Simulation summary

| crystal | case | method | remark | result |
|---|---|---|---|---|
| free pair of neutral titanium and iodine atoms | lowest-energy state found, zero impact parameter, as a function of c.m. collision energy | scalar-relativistic PBE0 | not checked against measurements | r_min(E = 1000 eV) 0.613 Å; r_min(E = 3000 eV) 0.4277 Å |
| WCl₅(ads) on dehydrated amorphous SiO₂, 1.4 free OH per 100 Å², strained Si exposed | non-dissociative adsorption, θ = 0.69 nm⁻² | RPBE-D3//r²SCAN+rVV10 | the same calculation in r2SCAN+rVV10 missed its lab check; one small patch, and a learned potential made the glass; the surface is metastable, as it has a lower form; at best metastable, as a reacted form is lower in r2SCAN+rVV10; a bond of the surface opens | adsorption energy (negative if bound) -0.84 eV |